With DFT (r2SCAN), we obtain for the (110) surface of cubic BN (F-43m) (19.1 Å slab with mixed B–N outer layers top and bottom, cut between planes 1.28 Å apart, 2.55 × 7.22 Å reconstructed mesh, the B atom 0.09 Å deeper than the outermost atom) a Bader effective charge Q of 2.27 e and a nearest B–N separation of 1.456 angstrom.
With DFT (r2SCAN), we obtain for the (100) surface of TiSi (Pnma) (FeB-type structure, axes b < c < a, 19.5 Å slab, with a stepped cut in a cell of 4.99 × 7.26 Å, on one of the slab's two faces, for the outermost Si atom) (remark: r2SCAN probably overstates the clean faces' magnetism) a Bader effective charge Q of -1.34 e, a nearest Si–Ti separation of 2.491 angstrom and an on-site magnetic moment m of 0.04 μ_B.
With DFT (r2SCAN), we obtain for the (111) surface of cubic MgO (Fm-3m) (17.0 Å slab with stepped termination, surface cell a = 5.93 Å, b = 5.93 Å, γ = 60°, one of its two surfaces, Mg site at depth 1.15 Å from the outermost atom) (remark: may depend on the slab's thickness) a Bader effective charge Q of 1.64 e and a nearest Mg–O separation of 1.917 angstrom.
Calculations on the (111) surface of cubic CuZn (Pm-3m) (Cu site 1.11 Å under the highest surface atom, stepped slab, 16.9 Å thick, 4.13 × 7.15 Å² cell) with DFT (r2SCAN) (remark: may depend on the slab's thickness) yield a Bader effective charge Q of -0.19 e and a nearest Cu–Zn separation of 2.516 angstrom.
With DFT (r2SCAN), we obtain for the (210) surface of NaCl (Fm-3m) (16.3 Å slab, with a stepped cut in a cell of 5.60 × 12.52 Å, for the Na atom 1.31 Å below the outermost atom) a Bader effective charge Q of 0.88 e and a nearest Na–Cl separation of 2.752 angstrom.
Calculations on the (10-10) surface of trigonal Ni2Al3 (P-3m1) (D513 structure, 17.3 Å slab, cut between atomic planes 1.16 Å apart, with Al outermost on one side and Ni and Al on the other, reconstructed in a cell of 6.30 × 6.30 Å at 101°, on the side cut with Al outermost, for the Ni atom 1.05 Å below the outermost atom) with DFT (r2SCAN) yield a Bader effective charge Q of -2.79 e and a nearest Ni–Al separation of 2.29 angstrom.
Calculations on the (10-10) surface of hexagonal TiB2 (P6/mmm) (AlB2-type structure, 15.7 Å slab, with a stepped cut in a cell of 3.02 × 6.45 Å, for the outermost Ti atom) with DFT (r2SCAN) (remark: r2SCAN probably overstates the clean faces' magnetism) yield a Bader effective charge Q of 1.43 e and a nearest Ti–B separation of 2.244 angstrom.
Calculations on the (111) surface of cubic AlAs (F-43m) (19.7 Å thick slab, stepped cut, 8.03 × 8.03 Å surface cell, γ = 60°, topmost Al atom on one of the two faces) with DFT (r2SCAN) (remark: may depend on the slab's thickness) yield a Bader effective charge Q of 1.75 e and a nearest Al–As separation of 2.41 angstrom.
With r²SCAN+rVV10, we obtain for a single Mo adatom on the W(110) surface alloy with 25 at.% Sb in the outermost layer (remark: the added element's arrangement is assumed) a q_Bader at the saddle point of the easiest hop of 0.11 e and an unsigned Hirshfeld spin moment of the adatom in the transition state for the easiest hop of 0.51 μ_B.
Calculations on the (100) surface of RuTi (Pm-3m) (15.3 Å slab, with a stepped cut in a cell of 3.07 × 6.13 Å, for the outermost Ru atom) with DFT (r2SCAN) (remark: r2SCAN probably overstates the clean faces' magnetism) yield a Bader effective charge Q of -1.11 e and a nearest Ru–Ti separation of 2.476 angstrom.
Calculations on the (100) surface of orthorhombic NiSi (Pnma) (MnP-type structure, axes b < a < c, 15.3 Å slab, with a stepped cut in a cell of 6.49 × 6.49 Å at 118°, on one of the slab's two faces, for the Ni atom 0.44 Å below the outermost atom) with DFT (r2SCAN) (remark: may depend on the slab's thickness) yield a Bader effective charge Q of -0.31 e and a nearest Ni–Si separation of 2.238 angstrom.
Calculations on the (110) surface of cubic Au (Fm-3m) (Au site 1.12 Å under the highest surface atom, stepped slab, 16.0 Å thick, 2.92 × 8.25 Å² cell) with DFT (r2SCAN) yield a Bader effective charge Q of -0.01 e and a d_min(Au-Au) of 2.794 angstrom.